Simulation summary

compound	method	remark	segregation energy relative to the same defect in bulk NiSi2 (negative = favourable) [eV]
diffusion of the interstitial C along the Σ5 (310)[001] symmetric tilt grain boundary in fluorite NiSi2	r²SCAN	not checked against measurements	-2.33